{"compound": "AlSb", "space_group": "F-43m", "system": "Na on Al's site", "method": "r2SCAN+rVV10 with HSE06 band edges", "zero-phonon line energy E_ZPL for capture of a hole by the defect with charge -2 [eV]": 0.90, "relaxation energy for hole capture in charge state -2 [eV]": 0.18, "average phonon energy for hole capture in charge state -2 [meV]": 22, "classical barrier height Eb for nonradiative h⁺ capture at q = -2 [eV]": 0.70, "photoluminescence linewidth at room temperature for recombination of a valence-band hole with the defect in charge state -2 [eV]": 0.24}
{"compound": "fluorinated beta-Ga2O3(010), 11.6 F/nm²", "system": "ligand transfer F* + GeCl4 → Cl* + GeFCl3, which hands Cl to a top Ga atom (originally bonded to 3 F and 2 O), 1.37 nm² cell", "method": "rev-vdW-DF2//r2SCAN+rVV10", "remark": "not checked against measurements; the surface is metastable, as it has a lower form", "E_ads before reaction (negative = bound) [eV]": -0.61, "energy of the adsorbed product state with respect to the separated reactants [eV]": -0.35}
{"compound": "a-HfO2 (6.7 OH/nm²)", "system": "reaction O-H* + Hf(NMe2)4 → O-Hf(NMe2)3* + HNMe2 (Hf(NMe2)4 = tetrakis(dimethylamido)hafnium) at a full inhibitor layer of 2,2,6,6-tetramethyl-3,5-heptanedione (enol) (bound by Hthd + OH* → C11H19O2* + H2O; 1.7 per nm²), 1.19 nm² cell", "method": "r2SCAN+rVV10", "remark": "not checked against measurements; a surface atom is drawn up, over an unknown barrier; an unconfirmed saddle; one patch of a glass that a learned potential made", "ΔETS (vs. separated reactants) [eV]": 1.18, "activation barrier from the adsorbed state [eV]": 1.83, "change in transition-state energy due to the inhibitor (inhibited − uninhibited, most favorable site on each) [eV]": 3.24}
{"compound": "gaseous Ta(OEt)5", "system": "name: pentaethoxotantalum", "method": "PBE0-D3(BJ)//ωB97X-D3(BJ)", "remark": "not checked against measurements", "vertical ionization potential [eV]": 8.99, "IE_ad [eV]": 7.86}
{"compound": "amorphous In-Ga-Zn-O (In:Ga:Zn = 2:2:1)", "system": "O atom (neighbours Ga at 1.82 Å (which has 4 O), Ga at 1.88 Å (6 O), Ga at 2.07 Å (5 O); 2.54 Å from the defect) at interstitial H (charge -1; as H on metal; nearest metals Ga at 1.8 Å, In at 2.0 Å, In at 2.7 Å, In at 3.0 Å and Ga at 3.0 Å)", "method": "r2SCAN", "remark": "such values missed their lab check; a learned potential made the glass; usually not the lowest form at this charge", "nuclear quadrupole coupling constant C_Q of ¹⁷O [MHz]": 5.25, "EFG asymmetry parameter η": 0.27}
{"compound": "MoP", "space_group": "P-6m2", "system": "self-supporting film (orientation (11-20), thickness 1.78 nm), 11 atomic layers", "method": "PBEsol on rescaled r2SCAN geometries", "remark": "not checked against measurements", "excess energy with respect to bulk at 0 K [eV atom⁻¹]": 0.276, "energy relative to bulk, normalised to the nominal surface area (T = 0 K) [J m-2]": 2.76}
{"compound": "4H-SiC", "space_group": "P63mc", "system": "interstitial Ta atom (Ta_i), 4H polytype, charge +1, atom: C with 3 Si at 1.81 to 1.90 Å and 1 Ta at 2.12 Å, 2.1 Å from the defect", "method": "HSE06 ΔSCF on r2SCAN geometries", "remark": "such values missed their lab check", "carbon 1s core-electron binding energy minus its value at the same site in the defect-free lattice [eV]": -0.03, "ΔEB(C 1s) relative to the perfect-crystal C site average [eV]": -0.05}
{"compound": "a-Si3N4 with 4.3 NH2/nm² and 4.3 NH/nm²", "system": "inhibitor layer of pyrrole (bound by pyrrole → C4H4N* + H*, opening a bond of the surface), 1.16 nm² cell", "method": "HSE06-D3(BJ)//r2SCAN+rVV10", "remark": "r2SCAN+rVV10 missed its lab check on layers' densities and losses; one patch of a glass that a learned potential made; sensitive to the site; the slab has a lower form; this layer may not form", "ΔE per molecule added, θ = 0 → 0.9 nm⁻² [eV]": -1.98}
{"compound": "gas-phase dissociation SnMe2(OH) → SnMe2 + OH", "method": "r2SCAN-D4//ωB97X-D3(BJ)", "remark": "not checked against measurements", "0 K bond dissociation energy [eV]": 2.93}
{"compound": "adsorbed SiF3CH3 on Ru(0001)", "method": "detailed balance with unit sticking on rev-vdW-DF2", "remark": "this method missed its lab check on binding energies", "log10 of the rate constant for desorption in s⁻¹ at 200 °C": 12.7, "log10 of the rate constant for desorption in s⁻¹ at 300 °C": 13.0, "log10 of the rate constant for desorption in s⁻¹ at 400 °C": 13.2}
{"compound": "HCOOH adsorbed on chlorinated rutile TiO2(110), with 2.6 terminal Cl and 2.6 bridging Cl per nm²", "system": "coverage 0.87 per nm², intact", "method": "ωB97M-V//r2SCAN+rVV10", "remark": "not checked against measurements; depends on the slab's thickness", "adsorption energy E_ads (negative = exothermic) [eV]": -1.46}
{"compound": "rutile GeO2", "space_group": "P42/mnm", "system": "Al on Ge's site, charge 0, spin 1/2, about Cs symmetry, nucleus: Ge with 6 O at 1.83 to 1.98 Å, 1.98 Å from the atom with the most spin", "method": "PBEsol on HSE06 geometries", "CQ(⁷³Ge) [MHz]": 17.0, "atomic spin population (Voronoi partitioning) [electrons]": -0.005}
{"compound": "a-InGaZnO4 cooled at a rate of 270 × 10¹² K/s", "system": "O atom (neighbours Ga at 1.78 Å (which has 4 O), Zn at 1.93 Å (5 O), In at 2.16 Å (5 O); 2.53 Å from the defect) at interstitial H (charge -1; as H on metal; nearest metals Zn at 1.7 Å, In at 1.8 Å, Ga at 3.0 Å, Zn at 3.0 Å and Ga at 3.5 Å)", "method": "r2SCAN ΔSCF", "remark": "not checked against measurements; a learned potential made the glass; usually not the lowest form at this charge; without the cell's charged background, about 0.2 eV higher per unit of positive charge", "oxygen 1s core-level binding energy minus its mean value in the film without defects [eV]": -0.22}
{"compound": "cyclo[C(CHCH3)CHCHCHCH]/δ-Ni2Si(100), Ni-terminated (axes b < a < c)", "method": "rev-vdW-DF2", "remark": "this method missed its lab check", "E_ads (negative if bound) [eV]": -2.70, "formation energy ΔEf with respect to gaseous CH4 and H2 [eV]": 5.58}
{"compound": "a shorted capacitor of tetragonal (P4mm) KNbO3 (001) between TiN(001) electrodes", "system": "17 cation planes thick, ending in KO, rock-salt TiN strained to fit the film, abrupt single-domain model, polarity named as it started", "method": "r2SCAN+rVV10", "remark": "not checked against measurements", "average out-of-plane polar displacement of cations relative to anions in the bulk [Å]": 0.14}
{"compound": "free-standing ZrO2 slab (parent phase: antipolar orthorhombic Pbca, orientation: (100), cation layers: 8)", "system": "indexed on a 10.1 × 5.3 × 5.1 Å cell, bare", "method": "HSE06 on r2SCAN+rVV10 geometries", "remark": "not checked against measurements", "surface formation energy (mean of both faces) [J m-2]": 1.75, "energy measured from that of the bulk P21/c monoclinic structure [meV per cation]": 420.7, "energy of the parent bulk crystal relative to the bulk monoclinic (P21/c) phase [meV per cation]": 55.1, "magnitude of the vacuum-level offset between the two faces [eV]": 0.00}
{"compound": "wurtzite CdSe", "system": "Ta dopant on a Cd site (Ta_Cd)", "method": "G0W0@r2SCAN + r2SCAN+rVV10 relaxation energies", "remark": "spin-orbit coupling matters here, and is left out; less sure for a partly filled d or f shell; an unsure finite-size correction; not converged with the cell's size; not checked against measurements", "(3+/2+) defect level above the top of the valence band [eV]": 0.91}
{"compound": "the gas-phase ion-pair formation e⁻ + Mo(CO)(NH3) → Mo(NH3)⁻ + CO⁺ + e⁻", "method": "B2GP-PLYP-D3(BJ)//ωB97X-D3(BJ)", "remark": "not checked against measurements; spin-contaminated", "thermochemical threshold Eth(0 K) [eV]": 15.07}
{"compound": "a shorted capacitor of wurtzite Al0.86Sc0.14N (0001) between Ru(0001) electrodes", "system": "8 cation planes thick, ordered alloy with zigzag chains of the rarer cation, hcp Ru strained to fit the film, abrupt single-domain model, planes counted from the interface that the polarization points away from", "method": "r2SCAN+rVV10", "remark": "not checked against measurements", "mean Bader charge per cation in cation plane 7 [e]": 2.32, "mean Bader charge per cation in cation plane 8 [e]": 2.20}
{"compound": "(100) surface of Si0.5Ge0.5 in the 2×1 reconstruction with one H at each end of every dimer", "system": "etch step (*Si)Ge(OH)3 + H2O(g) → *SiH + Ge(OH)4(g) (H2O breaking the last Ge-Si back bond; once the site has reacted with 2 H2O), at the Ge that starts bonded to O at 1.78, O at 1.79, O at 1.80 and Si at 2.39 Å, whose 2.39 Å bond breaks, 1.22 nm² cell", "method": "rev-vdW-DF2//r2SCAN+rVV10", "remark": "r2SCAN+rVV10 missed its lab check on barriers; a higher saddle may lie on the way; one random arrangement of the alloy; the saddle covers only part of the step", "activation energy from the adsorbed state [eV]": 1.94, "transition state energy ETS referenced to the free reactants [eV]": 1.49}
{"compound": "amorphous In-Ga-Zn-O (In:Ga:Zn = 1:2:1)", "system": "O atom (bonded to 1 Ga and 2 Zn; to 1 Ga and 3 Zn without the defect; 3.81 Å from the defect) at an O vacancy (charge +2; the missing O was bonded to 3 Ga; nearest metals Ga at 2.0 Å, Ga at 2.1 Å, Ga at 2.2 Å, Zn at 2.7 Å and Zn at 3.1 Å)", "method": "LAK on r2SCAN geometries", "remark": "such values missed their lab check; a learned potential made the glass", "nuclear quadrupole coupling constant C_Q of ¹⁷O [MHz]": 3.09}
{"compound": "reaction Mo(cyclo[CCHCHCHCHCH])* → Mo* + cyclo[CCHCHCHCHCH]* on Mo(321) precovered with 7.2 C per nm²", "system": "1.11 nm² cell", "method": "RPBE//rev-vdW-DF2", "remark": "the barrier may be far too high, as the path may not begin at the reactant's lowest pose; the surface itself rearranges", "ΔETS relative to the clean surface (gas-phase reference for both) [eV]": -0.58}
{"compound": "gas-phase dissociative ionization e⁻ + GaCl2(dmae) → GaCl2 + dmae⁺ (rearranged) + 2 e⁻", "system": "dmae: 2-dimethylaminoethoxo", "method": "PBE0-D3(BJ)//ωB97X-D3(BJ)", "remark": "not checked against measurements", "thermochemical threshold Eth(0 K) [eV]": 9.55}
{"compound": "clean (110)-oriented NiAl surface", "system": "Cl atom (bonded to 2 Al and Ni of the surface) of reacted SOCl2 (split into OS (on Al and Ni) and 2 × Cl (on Al and Ni)), coverage 1.08 per nm²", "method": "RPBE ΔSCF on r2SCAN+rVV10 geometries", "remark": "not checked against measurements; other products may be lower", "Cl 2p3/2 binding energy shift relative to Cl bonded to S in gas-phase SOCl2 (work function of the adsorbate-free surface added) [eV]": -2.92}